HfNiAuAl (10-10) in P-3m1, no. 164, t_film = 3.7 Å
functional: MACE-MPA-0 (machine-learned potential)
surface energy σ: 1.96 J/m²

L12 Pu3Ga (311), t_film = 4.0 Å
functional: SevenNet-0 (machine-learned potential)
remark: not the ground state
surface energy σ: 0.60 J/m²

Mg8Pt2Ni in C2/m, (110) surface, 8.5 Å film
functional: SOGGA
remark: doubtful: it includes the strain energy of another functional's geometry
surface energy σ: 1.13 J/m²

RbLaS2 (11-20) in R-3m, no. 166, t_film = 8.5 Å
functional: r²SCAN
surface energy σ: 0.64 J/m²

CaAl2Te4 (100) in I422, no. 97, t_film = 12.0 Å
functional: PBEsol
surface energy σ: 0.19 J/m²

Rh2AgZn3 (101) in P4/mmm, no. 123, t_film = 11.5 Å
functional: SevenNet-0 (machine-learned potential)
surface energy σ: 1.58 J/m²

V8Mo (100) in I4/mmm, no. 139, t_film = 13.4 Å
functional: SevenNet-0 (machine-learned potential)
surface energy σ: 3.00 J/m²

SrRuFeGe2 (100) in I-4m2, no. 119, t_film = 4.1 Å
functional: HSE06
remark: doubtful: it includes the strain energy of another functional's geometry
surface energy σ: 1.20 J/m²

L21 MnPd2In (110), t_film = 8.9 Å
functional: AM05
remark: doubtful: it includes the strain energy of another functional's geometry
surface energy σ: 1.42 J/m²

CaYCuTe3 (010) in P21/m, no. 11, t_film = 8.4 Å
functional: HSE06
surface energy σ: 0.58 J/m²

Pd3Sn (100) in I4/mmm, no. 139, t_film = 8.1 Å
functional: r²SCAN
surface energy σ: 1.40 J/m²

MgZnS2 in Pnma, (001) surface, 6.9 Å film
functional: r2SCAN+D3(BJ)-ATM
surface energy σ: 0.53 J/m²

Fr2HgF2Cl2 (100) in I4/mmm, no. 139, t_film = 5.0 Å
functional: r²SCAN
surface energy σ: 0.19 J/m²

NbMnRuIr in F-43m, (110) surface, 8.7 Å film
functional: PBEsol
surface energy σ: 2.50 J/m²

Cd2HgSSe2 in I-4m2, (100) surface, 8.5 Å film
functional: HSE06
surface energy σ: 0.26 J/m²

TiNb4 (100) in C2/m, no. 12, t_film = 20.2 Å
functional: WC
remark: doubtful: it includes the strain energy of another functional's geometry
surface energy σ: 2.59 J/m²

CaPdCuGa2 (100) in I-4m2, no. 119, t_film = 4.2 Å
functional: LDA
surface energy σ: 1.17 J/m²

Ta6Ru7 in R-3m, (10-11) surface, 13.1 Å film
functional: PBEsol
surface energy σ: 2.84 J/m²

rubidium calcium chloride (100) in P4/mbm, no. 127, t_film = 3.7 Å
functional: WC
surface energy σ: 0.33 J/m²

LaAuGe (11-20) in P-6m2, no. 187, t_film = 6.6 Å
functional: PET-MAD-S 1.6 (machine-learned potential)
surface energy σ: 1.20 J/m²

NbAu2 (11-20) in P6/mmm, no. 191, t_film = 11.6 Å
functional: rev-vdW-DF2
remark: doubtful: it includes the strain energy of another functional's geometry
surface energy σ: 2.13 J/m²

RhNi3 (111) in Pm-3m, no. 221, t_film = 4.1 Å
functional: HSE06
remark: doubtful: it includes the strain energy of another functional's geometry
surface energy σ: 1.49 J/m²

Gd2S3-type scandia (100), t_film = 5.6 Å
functional: r2SCAN+rVV10
surface energy σ: 1.07 J/m²

zinc selenide (11-20) in R3m, no. 160, t_film = 6.0 Å
functional: r2SCAN+D4+SOC
remark: doubtful: it includes the strain energy of another functional's geometry
surface energy σ: 0.52 J/m²
measured: ZnSe (F-43m): surface energy 0.6 J/m² ((110) face, fracture energy, fracture experiments)